Calculated properties

Cd2PbSTe2 (P3m1), (11-20) facet, film 7.0 angstroms in thickness / sX-LDA / theoretical electronic band gap 1.85 eV
Zn3Hg3SeTe5 (Pm), substitutional lithium impurity at the mercury site (site 2 of 3), 1 out of 6 / DFT (PBEsol) / theoretical widest band gap in the vicinity of the Fermi level 0.261 eV / theoretical energy separation between the highest filled and lowest empty states 0.000 eV
Cu6La2Sr, (10-10)-oriented film, thickness ≈ 13 Å, indexed as {11-20} in the underlying hexagonal cell / DFT (PBEsol) / work function φ 3.35 eV
WRuGe2 (Fm-3m), neutral W-on-Ru antisite, 32-atom cell / DFT (PBEsol) / mean density of states in a window of roughly ±0.4 eV centred on E_F 0.887 states/eV per atom